{"formula": "FeTe", "sg": "Cmme", "xc": "r2SCAN+rVV10", "energy above the hull (EAH) [meV per atom]": 0.0, "energy of cohesion [eV/atom]": 3.82, "density [g/cm³]": 6.06, "ΔE_f with SOC [eV/atom]": -0.095, "experimental value": "FeTe (P4/nmm): cohesive energy 650 kJ/mol (heats of formation), density 6.8 g/cm³"}
{"formula": "Ba(N3)2", "sg": "P21/m", "case": "electrons in the conduction band", "xc": "r2SCAN + spin-orbit coupling", "Seebeck coefficient α for a doping density of 1e+18/cm³ at 900 K [μV K⁻¹]": -685, "Seebeck coefficient α for a doping density of 1e+19/cm³ at 900 K [μV K⁻¹]": -487, "Seebeck coefficient α for a doping density of 1e+20/cm³ at 900 K [μV K⁻¹]": -291, "Seebeck coefficient α for a doping density of 1e+21/cm³ at 900 K [μV K⁻¹]": -121}
{"formula": "Ag2InAsS4", "sg": "P1", "xc": "r²SCAN", "powder SHG coefficient [pm/V]": 122, "maximum SHG coefficient d for parallel pump and harmonic polarizations [pm/V]": 185, "Miller's delta [pm/V]": 0.195}
{"formula": "BaCrSi4O10", "sg": "P4/ncc", "xc": "r2SCAN+U", "rate of change of the top mode's frequency with pressure [cm-1/GPa]": 8.1, "Grüneisen parameter of the highest-frequency mode": 0.53, "min. Grüneisen γ (modes ≥ 50 cm-1)": -6.5, "volumetric elastic modulus [GPa]": 85}
{"formula": "Y2SiO4(CO3)", "sg": "P-1", "case": "free holes", "xc": "r2SCAN + spin-orbit coupling", "remark": "The holes are so heavy that they may hop rather than move in bands, which the calculation assumes", "Seebeck coefficient α for a doping density of 1e+18/cm³ at 600 K [μV K⁻¹]": 779, "Seebeck coefficient α for a doping density of 1e+19/cm³ at 600 K [μV K⁻¹]": 581, "Seebeck coefficient α for a doping density of 1e+20/cm³ at 600 K [μV K⁻¹]": 382, "Seebeck coefficient α for a doping density of 1e+21/cm³ at 600 K [μV K⁻¹]": 179}
{"formula": "Ti3Ir2Ga3", "sg": "P-62m", "xc": "r²SCAN", "maximum phonon energy [meV]": 42}
{"formula": "Cu2HgSiSe2S2", "sg": "C2", "xc": "r2SCAN + spin-orbit coupling", "remark": "The undoped crystal's own electrons and holes change the coefficient by 10 μV/K or more up to 10¹⁸ per cm³ at 600 K and up to 10¹⁹ at 900 K, and the second set's often at heavier doping and lower temperature too. Those values, of which some even have their sign reversed, hang on the gap, and on giving electrons and holes the same relaxation time. r2SCAN usually makes a gap too narrow. HSE06 gives these bands a gap of 1.19 eV", "intrinsic thermopower along the third most conductive direction at room temperature [μV K⁻¹]": -684, "intrinsic thermopower along the third most conductive direction at 600 K [μV K⁻¹]": -287, "intrinsic thermopower along the third most conductive direction at 900 K [μV K⁻¹]": -166}
{"formula": "Sr2Pt3O9", "sg": "I23", "case": "at 600 K", "xc": "r²SCAN", "50% thermal conductivity accumulation frequency at 100 nm grain size [cm-1]": 46, "90% thermal conductivity accumulation frequency at 100 nm grain size [cm-1]": 149}